Relaxed structures from a DFT study of N on O's site near the interface of amorphous Al2O3 on amorphous In3GaZn2O8

They can include metastable forms and reference structures, such as a clean host or a free molecule. Learned potentials proposed many of the starting structures, and made any amorphous part.

A periodic cell (Al52Ga10In30NO157Zn20, charge +2, net moment 1 μB), relaxed in r2SCAN:
270
Lattice="11 0 0 0 11 0 0 0 26.1985" pbc="T T T"
O 0.347 10.062 0.238
O 7.576 9.451 0.312
In 8.303 3.433 0.451
In 2.597 3.77 0.635
Zn 3.599 0.348 0.75
O 5.617 7.158 0.681
Zn 6.882 0.191 0.808
O 9.267 5.108 1.082
Ga 5.804 5.264 1.054
In 3.531 7.457 1.1
In 9.438 9.123 1.14
O 6.04 3.171 1.194
O 1.375 7.72 1.183
O 3.919 5.221 1.42
In 0.117 6.034 1.382
Zn 0.119 2.417 1.625
O 9.262 2.21 1.834
O 3.326 9.69 1.751
O 3.377 2.034 1.908
Zn 1.388 9.707 1.946
O 1.103 3.988 2.258
O 9.514 7.459 2.431
O 5.923 0.085 2.507
O 0.921 0.784 2.618
O 8.961 10.485 2.735
In 5.414 2.105 2.839
O 6.594 5.612 2.802
Zn 8.532 5.684 2.768
O 4.05 7.284 3.171
Ga 2.442 1.513 3.437
Zn 4.219 5.203 3.39
In 4.425 9.505 3.525
Ga 10.443 0.089 3.63
O 0.326 9.406 3.635
Zn 9.052 2.636 3.679
O 0.649 6.5 3.671
O 7.282 1.93 3.971
O 9.593 4.453 4.118
Ga 10.27 7.723 4.128
O 4.796 3.545 4.231
O 3.68 0.412 4.309
In 0.766 4.448 4.31
Zn 2.424 7.143 4.276
O 6.239 8.961 4.32
In 7.398 10.7 4.257
In 6.474 6.9 4.556
O 1.86 2.604 4.806
O 2.716 5.306 4.821
O 10.241 1.424 4.883
O 8.601 7.092 5.013
O 3.094 8.737 5.224
Zn 1.324 9.451 5.299
In 6.546 2.781 5.7
O 6.936 4.887 5.729
O 8.952 10.152 5.737
O 10.944 8.068 5.906
In 3.384 3.807 5.99
Zn 4.497 0.456 6.066
O 6.553 0.513 6.141
In 9.006 4.973 6.082
Zn 1.196 1.573 6.339
O 5.284 6.931 6.283
O 4.719 2.343 6.609
O 0.199 4.678 6.562
In 9.391 0.872 6.831
O 8.42 2.852 6.827
O 1.15 10.637 6.766
In 8.896 8.369 6.874
Zn 0.443 6.543 7.031
In 4.023 8.303 7.116
Zn 5.913 5.446 7.306
O 2.249 2.832 7.52
O 9.386 6.396 7.604
O 4.403 10.358 7.666
O 1.883 7.645 7.801
O 10.983 1.683 7.982
O 4.2 4.73 8
O 7.153 8.794 7.985
Ga 0.906 9.267 7.996
In 6.568 10.834 8.196
In 0.486 3.679 8.508
In 4.101 2.597 8.605
O 10.204 8.957 8.606
O 8.546 0.622 8.834
In 7.845 2.798 8.871
O 6.844 4.788 8.923
O 6.007 1.758 9.026
Zn 1.329 0.768 9.116
Zn 8.512 5.774 9.192
O 4.291 8.073 9.229
O 9.534 4.05 9.515
O 1.757 9.839 9.537
Zn 2.259 7.528 9.767
O 3.092 1.237 9.866
In 6.472 8.223 9.854
In 3.837 10.206 9.887
In 4.689 5.297 9.972
O 1.7 4.056 10.137
Ga 10.108 8.187 10.302
O 5.966 10.225 10.292
O 8.455 7.306 10.402
O 4.481 3.343 10.643
O 0.509 7.058 10.644
O 0.335 1.388 10.773
In 9.29 0.523 11.023
Zn 5.89 1.93 11.015
O 7.923 2.132 11.025
O 5.918 6.563 11.025
O 3.14 6.355 11.069
Ga 2.71 2.85 11.236
In 9.019 3.778 11.583
O 9.818 9.573 11.566
N 1.216 1.627 11.763
In 1.358 5.424 11.851
O 3.703 9.548 11.98
Zn 7.652 6.779 12.197
In 4.456 7.483 12.287
O 10.791 4.03 12.387
O 7.671 4.882 12.597
O 5.29 1.214 12.656
O 2.708 3.959 12.735
O 6.26 8.482 12.711
Zn 5.567 10.322 12.677
O 9.766 1.009 13.143
Ga 9.903 9.033 13.371
Ga 0.553 1.302 13.515
O 8.688 7.655 13.579
In 2.433 9.381 13.624
O 0.579 8.368 13.766
O 0.884 5.641 14.033
O 3.365 7.478 13.982
Al 10.884 4.222 14.133
Ga 5.824 2.054 14.187
O 5.561 3.894 14.174
Al 7.401 4.288 14.254
Zn 3.698 4.396 14.279
O 7.633 2.484 14.413
O 1.408 10.995 14.45
O 0.72 2.755 14.618
O 6.311 10.477 14.632
In 7.085 8.53 14.666
O 9.326 4.57 14.859
O 9.392 9.94 14.919
Al 0.67 7.071 14.981
In 8.966 1.06 15.197
O 7.179 5.72 15.361
O 3.013 9.36 15.686
O 5.154 1.562 15.886
O 3.967 5.732 15.867
Al 8.893 5.953 15.92
O 10.14 7.235 15.896
Al 3.58 7.605 15.857
O 5.544 7.674 15.954
O 2.913 3.488 16.17
O 1.861 6.877 16.226
Al 1.789 10.518 16.228
Al 6.04 0.052 16.273
Al 1.11 2.603 16.386
Al 5.674 5.837 16.396
Al 9.719 8.939 16.386
O 10.265 2.045 16.623
Al 2.286 5.159 16.654
O 8.014 8.468 16.666
O 7.708 0.404 16.788
O 1.949 1.137 16.855
Al 4.449 2.863 16.918
O 0.559 4.271 16.914
O 0.277 9.704 16.915
O 5.663 4.158 17.199
Al 9.705 3.536 17.429
O 5.427 9.834 17.388
O 8.819 5.111 17.471
Al 6.46 8.255 17.515
O 7.966 2.862 17.866
O 3.802 7.738 17.863
O 6.549 6.386 17.972
Al 7.194 4.444 18.108
O 2.556 10.269 18.194
Al 7.843 1.203 18.36
O 4.139 2.027 18.425
O 2.477 5.265 18.411
Al 4.033 9.392 18.365
Al 2.481 1.134 18.699
Al 0.81 9.612 18.658
O 1.367 2.567 18.827
Al 2.659 6.927 18.937
Al 1.084 4.346 19.142
O 6.402 0.59 19.184
O 10.143 3.479 19.201
O 1.293 7.991 19.158
O 10.11 9.082 19.237
O 6.756 8.537 19.262
O 9.281 0.863 19.355
O 0.001 5.731 19.455
O 0.747 0.192 19.566
Al 10.836 1.837 19.565
Al 7.168 6.804 19.697
O 7.455 4.755 19.867
Al 10.632 7.43 19.907
Al 5.015 1.562 19.957
Al 9.386 5.035 19.985
O 8.886 6.81 20.026
O 4.478 9.371 20.153
Al 6.33 10 20.31
Al 9.442 10.333 20.258
O 3.305 0.894 20.396
O 3.39 6.764 20.534
O 1.823 4.296 20.912
O 5.894 6.406 20.893
O 5.862 2.853 20.959
O 7.935 10.203 21.075
O 0.401 1.889 21.297
Al 6.094 4.654 21.333
Al 4.78 7.777 21.289
O 5.519 0.386 21.408
Al 0.917 0.172 21.466
Al 3.759 10.507 21.49
O 0.12 7.424 21.624
O 2.056 9.82 21.571
O 9.783 4.642 21.666
Al 2.914 5.498 21.659
O 10.378 10.377 21.738
O 6.115 8.807 21.984
Al 1.356 3.074 22.102
O 4.334 4.586 22.239
Al 6.459 1.702 22.284
Al 1.67 8.138 22.403
Al 0.08 5.749 22.548
O 3.592 8.225 22.599
O 8.133 2.251 22.689
Al 7.531 9.55 22.664
O 7.151 4.831 22.842
O 1.852 6.291 22.817
O 2.749 2.393 23.02
Al 8.765 4.018 22.977
O 0.617 4.025 23.334
O 3.95 10.885 23.321
Al 10.421 9.975 23.439
O 0.977 0.399 23.45
Al 4.123 3.39 23.532
O 8.949 8.874 23.495
O 7.028 0.062 23.599
O 5.573 2.374 23.703
O 9.862 5.886 23.845
Al 2.616 0.837 23.889
O 0.712 8.782 23.883
O 4.991 6.411 24.171
Al 4.133 7.887 24.223
Al 8.462 1.405 24.252
Al 6.543 5.732 24.264
Al 5.393 10.779 24.355
Al 9.248 7.368 24.463
O 9.796 0.282 24.585
O 9.296 3.347 24.612
O 5.385 9.077 24.843
O 7.552 7.08 24.88
Al 0.024 3.859 24.958
O 4.014 3.377 25.32
Al 0.486 0.604 25.363
O 2.812 8.056 25.367
O 2.31 0.63 25.572
Al 5.697 2.589 25.613
O 6.601 4.559 25.6
Al 1.012 8.398 25.641
O 7.457 1.742 25.696
O 5.185 0.744 25.846
Al 6.558 8.193 25.848
O 0.398 2.327 25.867
O 10.257 7.752 25.865
O 1.016 4.944 25.958

A periodic cell (Al52Ga10In30NO157Zn20, charge +1), relaxed in r2SCAN:
270
Lattice="11 0 0 0 11 0 0 0 26.1985" pbc="T T T"
O 7.532 9.494 0.228
O 0.293 10.086 0.207
In 8.207 3.527 0.415
O 5.516 7.183 0.596
In 2.548 3.764 0.654
Zn 6.921 0.254 0.797
Zn 3.555 0.361 0.754
O 9.221 5.189 0.976
Ga 5.718 5.299 1.042
O 5.965 3.194 1.146
In 3.443 7.47 1.09
O 1.296 7.756 1.133
In 9.386 9.122 1.071
O 3.847 5.233 1.421
In 0.084 6.04 1.394
Zn 0.035 2.412 1.631
O 9.167 2.237 1.7
O 3.261 9.691 1.714
O 3.279 2.041 1.906
Zn 1.328 9.732 1.95
O 1.037 3.97 2.25
O 5.856 0.108 2.42
O 9.47 7.491 2.373
O 0.863 0.799 2.582
O 8.867 10.523 2.584
O 6.532 5.658 2.735
Zn 8.469 5.733 2.696
In 5.321 2.115 2.792
O 3.947 7.284 3.141
Zn 4.152 5.205 3.428
Ga 10.327 0.091 3.547
Ga 2.345 1.544 3.485
Zn 8.878 2.729 3.533
In 4.314 9.475 3.528
O 0.603 6.508 3.575
O 0.258 9.443 3.62
O 7.164 1.972 3.919
O 9.463 4.512 3.975
Ga 10.231 7.731 4.084
In 7.29 10.717 4.147
O 4.721 3.528 4.208
O 6.171 8.948 4.217
O 3.601 0.399 4.253
In 0.675 4.439 4.293
Zn 2.337 7.132 4.283
O 10.063 1.53 4.623
In 6.457 6.911 4.558
O 2.674 5.295 4.823
O 1.791 2.576 4.915
O 8.579 7.141 4.972
O 2.98 8.743 5.191
Zn 1.213 9.507 5.353
In 6.33 2.869 5.619
O 6.889 4.984 5.647
O 8.91 10.193 5.556
O 10.909 8.082 5.854
Zn 4.347 0.492 6.035
O 6.398 0.524 5.993
In 8.991 5.005 6.019
In 3.161 3.893 6.197
O 5.15 6.891 6.209
O 0.134 4.824 6.277
In 9.215 1.044 6.506
Zn 1.199 1.616 6.569
O 4.516 2.361 6.622
O 8.178 2.948 6.724
In 8.97 8.428 6.821
O 1.234 10.669 6.846
Zn 0.434 6.55 7.03
In 3.923 8.258 7.075
Zn 5.889 5.467 7.264
O 10.649 1.944 7.627
O 9.397 6.43 7.594
O 4.358 10.303 7.598
O 2.131 2.889 7.807
O 1.837 7.723 7.823
O 7.186 8.732 7.841
O 4.212 4.688 8.04
In 6.499 10.762 7.991
Ga 0.981 9.443 8.174
O 8.408 0.579 8.446
In 4.01 2.496 8.715
O 10.245 9.069 8.702
In 7.812 2.819 8.797
O 5.975 1.716 8.926
O 6.884 4.834 8.869
In 0.441 2.981 9.194
Zn 8.651 5.705 9.199
O 4.431 7.99 9.15
O 9.529 3.992 9.698
In 6.59 8.111 9.735
Zn 2.28 7.497 9.776
O 1.895 9.582 9.788
In 4.031 10.097 9.832
O 3.246 1.051 10.029
In 4.826 5.249 9.966
O 6.181 10.143 10.153
In 9.289 0.236 10.29
O 8.521 7.256 10.397
Ga 10.178 8.116 10.351
O 10.979 1.37 10.553
O 4.647 3.304 10.722
O 1.728 3.715 10.652
O 0.529 6.92 10.664
Zn 1.568 0.286 10.761
O 8.017 1.928 10.842
Zn 5.992 1.692 10.892
O 3.207 6.306 10.996
O 6.035 6.512 11.049
O 9.89 9.602 11.444
Ga 3.098 2.876 11.692
In 9.033 3.484 11.715
In 1.452 5.413 11.924
O 3.969 9.476 11.915
Zn 7.835 6.793 12.259
In 4.54 7.421 12.258
O 5.789 1.089 12.643
N 1.878 0.54 12.712
Zn 5.725 10.203 12.701
O 3.046 1.428 12.849
O 10.712 3.382 12.823
O 8.053 4.899 12.824
O 6.351 8.339 12.827
O 2.913 4.26 12.937
Ga 0.396 1.618 13.175
O 9.986 0.458 13.436
Ga 9.975 9.479 13.387
O 8.901 7.895 13.502
In 2.514 9.595 13.465
O 0.539 5.682 13.839
O 3.345 7.585 13.882
O 0.63 8.671 13.87
Ga 6.106 1.935 14.199
O 5.817 3.78 14.245
Al 7.622 4.232 14.429
Zn 3.995 4.325 14.412
O 7.915 2.399 14.462
Al 10.987 4.128 14.561
In 7.293 8.535 14.688
O 6.396 10.414 14.707
O 0.769 2.5 14.768
Al 0.662 7.143 14.809
O 9.31 9.838 15.215
In 9.194 0.967 15.377
O 9.365 4.405 15.4
O 7.266 5.707 15.469
O 3.081 9.469 15.551
Al 3.619 7.634 15.701
O 4.048 5.767 15.826
O 5.316 1.549 15.913
O 10.281 7.178 15.946
O 1.926 6.887 16.002
O 5.62 7.689 15.954
O 3.05 3.471 16.216
Al 8.858 6.143 16.222
Al 6.128 0.02 16.313
O 0.69 4.356 16.419
Al 5.716 5.863 16.419
Al 1.258 2.567 16.486
Al 2.352 5.189 16.539
Al 9.844 8.818 16.52
Al 2.003 10.346 16.547
O 2.073 1.036 16.805
O 8.168 8.066 16.783
O 7.775 0.362 16.883
O 10.374 2.024 16.884
Al 4.553 2.82 16.924
O 0.409 9.643 16.983
O 5.669 4.179 17.235
Al 9.608 3.612 17.251
O 5.496 9.798 17.415
Al 6.515 8.208 17.524
O 8.825 5.22 17.748
O 7.95 2.913 17.827
O 3.758 7.745 17.808
O 6.485 6.38 18.048
Al 7.152 4.474 18.186
O 2.381 5.311 18.317
O 2.654 10.216 18.253
Al 7.837 1.257 18.383
O 4.183 2.004 18.431
Al 4.134 9.329 18.407
O 1.432 2.655 18.581
Al 2.53 1.157 18.7
Al 0.825 9.624 18.754
Al 2.638 6.939 18.909
O 10.239 3.568 19.049
O 6.409 0.618 19.201
Al 1.084 4.389 19.189
O 1.286 8.008 19.205
O 10.1 9.14 19.229
Al 10.839 1.882 19.328
O 6.761 8.553 19.274
O 0.809 0.284 19.436
O 9.277 0.922 19.362
O 0.024 5.799 19.462
Al 7.147 6.826 19.752
O 7.421 4.76 19.926
Al 9.378 5.077 19.851
Al 10.599 7.469 19.928
Al 5.022 1.571 19.987
O 8.87 6.853 20.02
O 4.481 9.367 20.172
Al 9.394 10.393 20.25
Al 6.318 10.015 20.33
O 3.279 0.93 20.404
O 3.398 6.764 20.495
O 1.841 4.303 20.874
O 5.877 6.423 20.928
O 5.851 2.854 20.978
O 0.425 1.977 21.108
O 7.913 10.244 21.086
Al 4.766 7.784 21.319
Al 0.919 0.274 21.405
O 5.486 0.389 21.398
Al 6.079 4.656 21.351
O 2.005 9.858 21.475
Al 3.726 10.516 21.487
O 9.779 4.67 21.56
Al 2.904 5.523 21.639
O 0.05 7.502 21.638
O 10.386 10.458 21.672
O 6.109 8.82 21.98
Al 1.303 3.106 22.072
O 4.309 4.601 22.214
Al 6.458 1.693 22.32
Al 1.624 8.201 22.374
Al 0.019 5.792 22.487
O 3.538 8.29 22.567
O 8.122 2.313 22.673
O 1.797 6.327 22.744
Al 7.491 9.604 22.682
O 7.128 4.869 22.841
Al 8.778 4.136 22.944
O 2.705 2.456 22.995
O 0.957 0.504 23.337
O 0.55 4.064 23.298
O 3.897 10.927 23.293
Al 10.405 10.054 23.382
Al 4.088 3.425 23.521
O 8.94 8.942 23.451
O 6.945 0.109 23.554
O 5.527 2.406 23.688
O 9.724 5.907 23.723
O 0.709 8.884 23.842
Al 2.577 0.897 23.859
O 4.94 6.462 24.044
Al 6.487 5.787 24.235
Al 4.075 7.928 24.202
Al 8.528 1.579 24.261
Al 5.336 10.823 24.346
Al 9.18 7.409 24.396
O 9.796 0.358 24.536
O 9.292 3.378 24.582
O 7.484 7.154 24.818
O 5.314 9.118 24.809
Al 0.024 3.859 24.956
O 3.954 3.401 25.3
O 2.747 8.05 25.326
Al 0.46 0.622 25.376
O 2.272 0.607 25.526
O 7.415 1.8 25.64
Al 5.635 2.595 25.594
O 6.535 4.635 25.578
Al 0.961 8.435 25.607
O 5.128 0.781 25.827
O 10.217 7.784 25.762
Al 6.488 8.243 25.821
O 0.401 2.343 25.854
O 0.988 4.964 25.942

A periodic cell (Al52Ga10In30NO157Zn20, charge +3), relaxed in r2SCAN:
270
Lattice="11 0 0 0 11 0 0 0 26.1985" pbc="T T T"
O 0.308 10.056 0.229
O 7.551 9.468 0.283
In 8.256 3.461 0.458
In 2.587 3.772 0.649
Zn 3.56 0.359 0.743
O 5.586 7.18 0.672
Zn 6.871 0.204 0.806
Ga 5.775 5.288 1.048
O 9.261 5.107 1.095
In 3.501 7.472 1.091
In 9.409 9.111 1.104
O 6.007 3.173 1.182
O 1.343 7.722 1.16
O 3.895 5.234 1.426
In 0.107 6.028 1.383
Zn 0.086 2.437 1.62
O 3.291 9.694 1.74
O 9.23 2.222 1.813
O 3.33 2.038 1.919
Zn 1.355 9.701 1.937
O 1.096 3.979 2.283
O 9.495 7.463 2.407
O 5.883 0.101 2.497
O 0.889 0.806 2.606
O 8.915 10.484 2.695
In 5.369 2.12 2.83
O 6.567 5.62 2.795
Zn 8.506 5.704 2.763
O 4.016 7.292 3.173
Zn 4.187 5.21 3.398
Ga 2.379 1.548 3.465
In 4.387 9.525 3.52
Ga 10.398 0.105 3.578
O 0.282 9.418 3.612
Zn 9.001 2.669 3.651
O 0.629 6.499 3.659
O 7.237 1.958 3.957
O 9.579 4.469 4.132
Ga 10.242 7.725 4.106
O 4.747 3.546 4.247
In 7.362 10.72 4.227
O 3.609 0.42 4.304
In 0.742 4.448 4.337
Zn 2.397 7.157 4.28
O 6.205 8.978 4.3
In 6.443 6.927 4.536
O 10.156 1.448 4.805
O 2.683 5.323 4.849
O 1.827 2.599 4.901
O 8.568 7.104 4.998
O 3.066 8.759 5.236
Zn 1.282 9.448 5.277
In 6.497 2.789 5.69
O 6.901 4.897 5.714
O 8.877 10.184 5.745
O 10.912 8.066 5.876
In 3.356 3.846 6.035
Zn 4.403 0.505 6.051
O 6.421 0.513 6.071
In 8.978 5.002 6.079
O 5.266 6.979 6.286
Zn 1.312 1.567 6.517
O 0.197 4.71 6.637
O 4.668 2.377 6.658
O 1.019 10.664 6.7
In 9.463 0.916 6.761
O 8.392 2.874 6.826
In 8.885 8.402 6.869
Zn 0.423 6.598 7.046
In 4.008 8.342 7.133
Zn 5.882 5.468 7.263
O 9.354 6.422 7.597
O 2.252 2.91 7.655
O 4.305 10.424 7.702
O 1.885 7.739 7.814
O 4.192 4.773 8.046
O 7.149 8.8 8.034
Ga 0.933 9.389 8.035
O 10.98 1.706 8.056
In 6.489 10.828 8.096
In 0.45 3.704 8.585
O 10.239 8.955 8.596
O 8.443 0.613 8.655
In 4.08 2.626 8.679
In 7.808 2.808 8.854
O 6.843 4.8 8.892
O 5.952 1.754 9.03
Zn 8.509 5.775 9.186
O 4.306 8.119 9.281
Zn 1.131 0.886 9.549
O 1.758 10.026 9.547
O 9.524 4.08 9.589
Zn 2.364 7.421 9.709
In 3.823 10.257 9.925
In 4.894 5.344 9.95
In 6.563 8.299 9.963
O 2.965 1.41 10.219
Ga 10.179 8.124 10.274
O 5.979 10.304 10.262
O 1.509 3.962 10.413
O 8.519 7.266 10.403
O 0.61 7.016 10.6
In 9.087 0.311 10.661
O 4.599 3.43 10.683
O 10.851 1.412 10.875
Zn 5.929 1.876 11.032
O 7.918 2.086 10.964
O 3.243 6.279 11.049
O 6.05 6.58 11.099
Ga 2.892 2.985 11.318
O 9.799 9.527 11.413
In 9.134 3.638 11.615
In 1.454 5.497 11.925
O 3.685 9.597 11.98
Zn 7.851 6.724 12.234
In 4.504 7.521 12.25
O 5.334 1.235 12.702
Ga 0.109 1.483 12.694
O 6.251 8.579 12.685
O 8.015 4.87 12.774
Zn 5.538 10.358 12.754
O 2.691 3.938 12.859
O 10.567 3.256 12.968
O 9.71 0.39 13.208
Ga 9.888 9.381 13.356
O 8.747 7.849 13.497
In 2.387 9.406 13.583
O 0.521 8.468 13.728
O 0.499 5.595 13.788
N 1.625 1.392 13.889
O 3.311 7.462 13.862
Ga 6.006 1.952 14.245
O 5.75 3.8 14.195
Zn 3.884 4.2 14.322
O 7.819 2.362 14.441
Al 7.591 4.198 14.391
O 1.319 0.05 14.502
Al 10.973 4.04 14.562
In 7.164 8.552 14.641
O 6.359 10.483 14.678
O 1.022 2.373 14.763
Al 0.594 7.037 14.807
O 9.304 9.817 15.138
In 9.133 0.924 15.294
O 9.335 4.368 15.357
O 7.234 5.672 15.416
O 3.069 9.351 15.596
Al 3.589 7.576 15.731
O 4.023 5.711 15.759
O 10.226 7.15 15.921
O 5.589 7.65 15.897
O 5.28 1.535 15.952
O 1.887 6.821 15.962
O 3.067 3.444 16.207
Al 8.806 6.116 16.191
Al 6.108 0.011 16.333
O 0.722 4.286 16.268
Al 1.889 10.46 16.281
Al 5.692 5.811 16.371
Al 2.363 5.147 16.501
Al 9.803 8.813 16.491
Al 1.3 2.549 16.57
O 10.356 2.043 16.699
O 8.118 8.073 16.714
O 7.776 0.32 16.86
O 2.139 1.058 16.88
O 0.367 9.652 16.904
Al 4.535 2.801 16.971
Al 9.531 3.548 17.231
O 5.655 4.157 17.219
O 5.475 9.751 17.381
Al 6.489 8.171 17.504
O 8.795 5.176 17.704
O 7.907 2.865 17.811
O 3.76 7.676 17.777
O 6.475 6.352 18.008
Al 7.13 4.449 18.177
O 2.611 10.183 18.194
O 2.347 5.266 18.277
Al 4.075 9.298 18.346
Al 7.83 1.208 18.375
O 4.168 2.011 18.482
O 1.397 2.635 18.577
Al 0.854 9.602 18.649
Al 2.528 1.084 18.708
Al 2.626 6.893 18.886
O 10.2 3.516 19.02
O 1.277 7.972 19.145
O 6.391 0.581 19.177
Al 1.089 4.357 19.212
O 6.764 8.518 19.248
O 10.109 9.108 19.171
O 9.285 0.888 19.337
O 0.805 0.247 19.438
Al 10.836 1.855 19.395
O 0.021 5.748 19.463
Al 7.149 6.798 19.729
O 7.417 4.733 19.913
Al 9.37 5.04 19.853
Al 10.61 7.444 19.893
Al 5.019 1.545 20.004
O 8.876 6.819 19.987
O 4.475 9.333 20.132
Al 9.417 10.344 20.219
Al 6.319 9.979 20.3
O 3.267 0.886 20.422
O 3.389 6.721 20.47
O 1.863 4.259 20.878
O 5.88 6.395 20.915
O 5.857 2.828 20.996
O 0.442 1.936 21.133
O 7.925 10.206 21.053
Al 4.765 7.76 21.274
Al 0.942 0.215 21.385
O 5.497 0.358 21.393
Al 6.086 4.635 21.358
O 2.028 9.805 21.499
Al 3.744 10.471 21.481
O 9.774 4.637 21.563
Al 2.915 5.495 21.641
O 0.064 7.468 21.61
O 10.398 10.415 21.656
O 6.106 8.799 21.959
Al 1.333 3.065 22.085
O 4.323 4.588 22.241
Al 6.471 1.664 22.323
Al 1.632 8.154 22.369
Al 0.021 5.763 22.473
O 3.561 8.211 22.564
O 8.135 2.284 22.689
O 1.797 6.287 22.744
Al 7.505 9.572 22.652
O 7.138 4.843 22.853
O 2.728 2.42 23.02
Al 8.785 4.094 22.953
O 0.967 0.452 23.348
O 0.555 4.021 23.294
O 3.918 10.877 23.298
Al 10.42 10.021 23.37
Al 4.112 3.397 23.537
O 8.948 8.912 23.451
O 6.971 0.079 23.554
O 5.55 2.37 23.712
O 9.754 5.882 23.735
O 0.706 8.829 23.85
Al 2.592 0.845 23.854
O 4.962 6.416 24.158
Al 4.103 7.893 24.204
Al 8.528 1.526 24.268
Al 6.523 5.753 24.26
Al 5.361 10.789 24.344
Al 9.215 7.388 24.404
O 9.807 0.317 24.543
O 9.296 3.352 24.609
O 7.523 7.12 24.847
O 5.348 9.085 24.822
Al 0.035 3.824 24.948
O 3.995 3.38 25.325
O 2.778 8.046 25.343
Al 0.469 0.591 25.364
O 2.283 0.582 25.529
Al 5.672 2.572 25.611
O 6.595 4.602 25.614
Al 0.983 8.402 25.611
O 7.446 1.758 25.68
O 5.158 0.743 25.845
O 10.239 7.74 25.804
Al 6.525 8.213 25.831
O 0.402 2.309 25.863
O 0.998 4.925 25.951
